| formula | symmetry | case | functional | remark | ΔE$_{sub}$ [eV] |
|---|---|---|---|---|---|
| orthorhombic AlCa$_5$Zn$_2$ | Fmmm | $\mathrm{Hg_{Zn}}$, 1 in every 8 substituted | r2SCAN+SOC | doubtful: it includes the strain energy of another functional's geometry | -0.88 |